First-principles data

Cu4MgLi7Ge3Si [P-42m] by r2SCAN+rVV10, for the best-conducting or the mean polarisation -> lowest plasmon energy ħω_p (highest-conductivity or averaged polarization) 2.07 eV
Ca2AgN [Cmcm] by DFT-PBEsol -> magnetic moment 0.00 μ_B/atom
MgBe3Te4 [Pmn21], temperature: 300, carriers: holes, doping: 19 by DFT-r2SCAN -> second-best-axis μp at 300 K computed with AMSET 157 cm²/(V s), relative contribution of polar optical phonons to hole scattering in the pure crystal at 300 K 94 %, polar optical phonon scattering rate of holes in the pure crystal at 300 K 21.9 per ps, hole drift mobility μ computed using AMSET at a carrier density of 10¹⁹ cm⁻³ and 300 K 72 cm²/(V s), hole conductivity σp from AMSET (10¹⁹ holes/cm³, 300 K) 116 S/cm, peak thermoelectric power factor (PF) for holes along the most favorable axis calculated with AMSET at 300 K 13.2 μW/(cm K²)
Pd3PbO8 [Pm] by DFT-r2SCAN -> volume 12.8 Å3/atom
ordered SnTe0.5S0.5 [Pmn2_1], temperature: 900, bands: hse06 by Boltzmann transport at a constant relaxation time (r2SCAN's bands fitted to HSE06's, with spin-orbit coupling) -> S (undoped, T = 900 K) 80 uV/K
Zr2Mo2C3 [C2/m] by DFT-r2SCAN -> B0 217 GPa
columbite-type V2MgO6 by DFT-HSE06 -> theoretical min. direct gap 3.78 eV, density 4.09 g cm⁻³, E_hull (compound itself excluded from the hull) 76 meV atom⁻¹
Bi3Rh3O11 [Pn-3], (110) surface by DFT-PBEsol -> γ_surf 1.15 J/m²
PdGeO4 [Cmmm] by DFT-r2SCAN -> density 6.75 g cm⁻³, E_hull (compound itself excluded from the hull) 41 meV atom⁻¹, E_coh per atom 4.32 eV atom⁻¹
Tl2GeS4 [P2_1/c] by r2SCAN+rVV10 -> volume 25.9 Å3/atom
Ta2Nb4PtAl [Pmmm] by DFT-r2SCAN -> density 11.47 g cm⁻³, E_hull (compound itself excluded from the hull) 28 meV atom⁻¹, E_coh per atom 6.69 eV atom⁻¹, electronic density of states at the Fermi level N(EF) 1.32 per eV per atom
SiB4CP4 [R3m], (01-18) surface by DFT-r2SCAN (remark: may be polar) -> γ_surf 2.51 J/m²
Zn3Te2S [Cmc2_1] by DFT-r2SCAN -> electronic dielectric permittivity εel (r2SCAN meta-GGA) 7.03
Sb2S5 [P2_12_12] by DFT-HSE06 -> theoretical min. direct gap 2.57 eV
Sc2TiCN2 [P-3m1] by DFT-r2SCAN -> volume 11.1 Å3/atom
Tl2In10Sn3Te19 [C2] by r2SCAN+rVV10 -> theoretical energy gap 1.18 eV